Calculated properties

With harmonic transition-state theory on optB88-vdW//rev-vdW-DF2, we obtain for CH₃CH(CH₃)OH* → CH₃CH(CH₃)O* + H* on Ru(0001) with 1.9 chd per nm² (1.59 nm² cell, chd: 1,3-cyclohexadiene) (remark: the same calculation in rev-vdW-DF2 missed its lab check on clean surfaces' barriers; any barrier to entering the layer is left out; may be too fast, as any rise to the separated fragments isn't counted) a log₁₀ of the reaction probability per gas-surface collision at 300 °C, without blocking by the layer of -0.1.

With harmonic transition-state theory on optB88-vdW//rev-vdW-DF2, we obtain for the dissociation of adsorbed RhH(CO)₄ into adsorbed Rh(CO)₄ and H on CO-precovered Rh(111) (6.0 CO per nm²) (1.01 nm² cell) (remark: the same calculation in rev-vdW-DF2 missed its lab check on clean surfaces' barriers; the layer rearranges into a higher form than its reference, and a lower one may exist; any barrier to entering the layer is left out) a log₁₀ of the reaction probability per gas-surface collision at 300 °C, without blocking by the layer of 0.0.

With harmonic transition-state theory on RPBE//rev-vdW-DF2, we obtain for the decomposition HCOOH* → HCO* + OH* at 2.4 (Cp) nm⁻² precoverage on Mo(321) (1.67 nm² cell) (remark: the layer has a lower arrangement that the search missed; any barrier to entering the layer is left out) a log₁₀ of the reaction probability per gas-surface collision at 300 °C, without blocking by the layer of -1.1.

With harmonic transition-state theory on rev-vdW-DF2, we obtain for SiH(CH₃)₃* → Si(CH₃)₃* + H* on Ir(111) precovered with 7.8 Cl/nm² (1.03 nm² cell) (remark: this method missed its lab check on clean surfaces' barriers; the search may have missed a lower arrangement of the layer; any barrier to entering the layer is left out; may be too fast, as any rise to the separated fragments isn't counted) a log₁₀ of the reaction probability per gas-surface collision at 300 °C, without blocking by the layer of -6.0.

Calculations on F transfer to the surface (MoF₆* → MoF₅* + F*) on the Si-terminated (112) slab of tetragonal MoSi₂ with a preadsorbed Cl layer of 6.5 atoms nm⁻² (1.24 nm² cell) with harmonic transition-state theory on rev-vdW-DF2 (remark: this method missed its lab check on clean surfaces' barriers; the surface itself rearranges; the layer rearranges into a higher form than its reference, and a lower one may exist; may include a further rebuilding of the surface; any barrier to entering the layer is left out; may be too fast, as any rise to the separated fragments isn't counted) yield a log₁₀ of the reaction probability per gas-surface collision at 300 °C, without blocking by the layer of 0.0.

With harmonic transition-state theory on RPBE//rev-vdW-DF2, we obtain for the reaction Si3H8* → SiH3SiH2SiH2* + H* on Si-terminated TaSi2(10-12) precovered with 7.9 CH3O per nm² (1.53 nm² cell) (remark: the layer has a lower arrangement that the search missed; the surface itself rearranges; counts from the reactant's rearranged layer; the top may be too high, as its layer is in a higher form than the reactant's; the search may have missed a lower arrangement of the layer; may include a further rebuilding of the surface; getting through the layer probably has a higher barrier) a log₁₀ of the reaction probability per gas-surface collision at 300 °C, without blocking by the layer of -28.3.

With harmonic transition-state theory on RPBE//rev-vdW-DF2, we obtain for chlorine transfer to the surface (Ti(CH₃)Cl₃* → Ti(CH₃)Cl₂* + Cl*) on Si-terminated C54-TiSi₂(111) with an initial Ti adatom density of 17.6 nm⁻² (1.36 nm² cell) (remark: the program warned about an electronic state; may be too fast, as any rise to the separated fragments isn't counted) a log₁₀ of the surface reaction probability per collision from the gas phase at 300 °C of 0.0.